We ran r2SCAN with HSE06 band edges on ErBi on a β-Ga2O3 (001) substrate (remark: this method failed its lab check; 4f levels left out) and found that its n-type Schottky barrier is -0.32 eV and its p-type Schottky barrier is 4.51 eV.